| Compound | System | Functional | Remark | O 1s binding energy shift in the initial-state approximation, relative to the O mean in the pristine film [eV] | Initial-state O 1s core-level binding energy shift relative to the same atom in the defect-free structure [eV] |
|---|---|---|---|---|---|
| amorphous InGaZnO₄ with a low mass density of 5.53 g cm⁻³ | O atom (bonded to 3 In; 2.01 Å from the defect) at interstitial H (charge -1; as a hydroxyl; nearest metals Zn at 2.4 Å, Zn at 2.6 Å, In at 2.8 Å, Zn at 3.2 Å and In at 3.3 Å) | r2SCAN meta-GGA | not checked against measurements; a learned potential made the glass; metals trap two of the electrons, and in HSE06 such forms are almost never as stable as charge +1; without the cell's charged background, about 0.2 eV higher per unit of positive charge; with the core hole its sign may differ | -0.14 | -0.03 |